Formula; Symmetry; System; Functional; Peak figure of merit with holes at 900 K for the lattice scaled from 300 K
ordered Mg0.8Zn0.2Se; R3m, #160; -; derived from AMSET without the carriers' screening of phonons (r²SCAN's bands fitted to HSE06's, with spin-orbit coupling), and from the phonons' Boltzmann equation (r²SCAN); 0.081
Ba2ZnSb2; Ibam, #72; -; derived from AMSET without the carriers' screening of phonons (r²SCAN's bands fitted to HSE06's, with spin-orbit coupling), and from the phonons' Boltzmann equation (r²SCAN+rVV10); 1.04
LiCuIn2Te4; I-4, #82; -; derived from AMSET without the carriers' screening of phonons (r²SCAN's bands fitted to HSE06's, with spin-orbit coupling), and from the phonons' Boltzmann equation (r²SCAN); 0.76
RbPSe3; P3121, #152; -; derived from AMSET without the carriers' screening of phonons (r²SCAN's bands fitted to HSE06's, with spin-orbit coupling), and from the phonons' Boltzmann equation (r²SCAN+rVV10); 0.85
Mg3HgTe4; P-43m; -; derived from AMSET without the carriers' screening of phonons (r²SCAN's bands fitted to HSE06's, with spin-orbit coupling), and from the phonons' Boltzmann equation (r²SCAN+rVV10); 0.894
BaIn4Se7; Pmn21, #31; -; derived from AMSET without the carriers' screening of phonons (r²SCAN's bands fitted to HSE06's, with spin-orbit coupling), and from the phonons' Boltzmann equation (r²SCAN+rVV10); 0.572
Al2SiTe; I-42d, #122; -; derived from AMSET without the carriers' screening of phonons (r²SCAN's bands fitted to HSE06's, with spin-orbit coupling), and from the phonons' Boltzmann equation (r²SCAN+rVV10); 0.55
MoTe2; R3m; -; derived from AMSET without the carriers' screening of phonons (r²SCAN's bands fitted to HSE06's, with spin-orbit coupling), and from the phonons' Boltzmann equation (r²SCAN+rVV10); 0.924
MgHgSeS; P3m1, #156; -; derived from AMSET without the carriers' screening of phonons (r²SCAN's bands fitted to HSE06's, with spin-orbit coupling), and from the phonons' Boltzmann equation (r²SCAN+rVV10); 0.928
Zn5Se4S; I-4; temperature: 300; derived from AMSET without the carriers' screening of phonons (r²SCAN's bands fitted to HSE06's, with spin-orbit coupling), and from the phonons' Boltzmann equation (r²SCAN); 0.235
Cu3NbTe2Se2; Cmm2, #35; -; derived from AMSET without the carriers' screening of phonons (r²SCAN's bands fitted to HSE06's, with spin-orbit coupling), and from the phonons' Boltzmann equation (r²SCAN); 1.075
cubic barium stannate; -; -; derived from AMSET without the carriers' screening of phonons (r²SCAN's bands fitted to HSE06's, with spin-orbit coupling), and from the phonons' Boltzmann equation (r²SCAN+rVV10); 0.198